{"compound": "CoGaNa2O4(010) slab", "space_group": "#12", "system": "5.9 Å film", "method": "vdW-DF-cx", "remark": "doubtful: it includes the strain energy of another functional's geometry", "surface energy [J/m2]": 1.7}
{"compound": "B2 PdAl", "space_group": "Pm-3m", "system": "(110) surface, 10.9 Å film", "method": "DFT (PBEsol)", "remark": "doubtful: it includes the strain energy of another functional's geometry", "surface energy [J/m2]": 1.5}
{"compound": "B2Co3Fe(110) slab", "space_group": "#42", "system": "7.3 Å film", "method": "DFT (PBE)", "surface energy [J/m2]": 2.6}
{"compound": "diniobium carbide(10-10) slab", "space_group": "#164", "system": "10.9 Å film", "method": "DFT-LDA", "remark": "doubtful: it includes the strain energy of another functional's geometry", "surface energy [J/m2]": 3.4}
{"compound": "HfTiGe2Si2", "space_group": "C2", "system": "(100) surface, 8.8 Å film", "method": "DFT (PBE)", "surface energy [J/m2]": 1.5}
{"compound": "potassium telluride(111) slab", "space_group": "#225", "system": "9.5 Å film", "method": "rSCAN", "remark": "doubtful: it includes the strain energy of another functional's geometry", "surface energy [J/m2]": 0.2}
{"compound": "BiO6SbSr(11-20) slab", "space_group": "#149", "system": "5.4 Å film", "method": "PET-OMat-S (machine-learned potential)", "surface energy [J/m2]": 0.9}
{"compound": "GaInNSb(11-20) slab", "space_group": "#156", "system": "5.8 Å film", "method": "r2SCAN meta-GGA", "remark": "doubtful: it includes the strain energy of another functional's geometry", "surface energy [J/m2]": 0.4}